Simulation summary

With MACE-MPA-0+D3(BJ) (machine-learned potential), we obtain for In₃GaAlN₅ [R3m] (remark: without LO-TO splitting) an ω_max(Γ) of 761 cm^-1.
With DFT-PBE, we obtain for W2MoO9 [Cmmm] (remark: without LO-TO splitting) an ω_max(Γ) of 937 cm^-1.
Calculations on TaIrO₄ [Cmmm] with CHGNet 0.3.0 (machine-learned potential) (remark: without LO-TO splitting) yield an ω_max(Γ) of 612 cm^-1.
With PET-OMat-S (machine-learned potential), we obtain for Ni2GeSi [Pmm2] (remark: without LO-TO splitting) an ω_max(Γ) of 353 cm^-1.
Calculations on La₂YScO₆ [P3m1] with MACE-MPA-0+D3(BJ) (machine-learned potential) (remark: without LO-TO splitting) yield an ω_max(Γ) of 587 cm^-1.
With MACE-MPA-0 (machine-learned potential), we obtain for Ba₂CaAs₂ [Cmc2₁] (remark: without LO-TO splitting) an ω_max(Γ) of 198 cm^-1.
With DFT-PBE, we obtain for ordered W₀.₅Mo₀.₅O₂ [Cmmm] (uniaxial strain ∥ [010]: +1.5%) (remark: without LO-TO splitting) an ω_max(Γ) of 697 cm^-1.
Calculations on Cd₆SeSTe₄ [C222] with PET-MAD-S 1.6+D3(BJ) (machine-learned potential) (remark: without LO-TO splitting) yield an ω_max(Γ) of 241 cm^-1.
Calculations on Mg₃Hg₂ZnS₆ [P3m1] with DFT-PBE (remark: without LO-TO splitting) yield an ω_max(Γ) of 384 cm^-1.
With DFT-PBE, we obtain for ordered Ga₀.₅Al₀.₅Bi [P3m1] (remark: without LO-TO splitting) an ω_max(Γ) of 278 cm^-1.
Calculations on In₃GaPSb₃ [Pmm2] ((001) in-plane biaxial strain of +2.25%, no out-of-plane cell relaxation) with DFT-PBEsol (remark: without LO-TO splitting) yield an ω_max(Γ) of 261 cm^-1.
Calculations on SnGeSiO₆ [P2] with rigid-ion Morse (force field) (remark: without LO-TO splitting) yield an ω_max(Γ) of 1050 cm^-1.